{"formula": "TaSeS", "sg": "P3m1", "xc": "vdW-DF3-opt2", "atomic volume [Å^3/atom]": 20}
{"formula": "NdTiO₂N", "sg": "P2₁2₁2₁", "xc": "r2SCAN", "atomic volume [Å^3/atom]": 12}
{"formula": "BaPb", "sg": "Cmcm", "xc": "r2SCAN", "atomic volume [Å^3/atom]": 42}
{"formula": "CsZnCl3", "sg": "Immm", "xc": "r2SCAN", "atomic volume [Å^3/atom]": 32}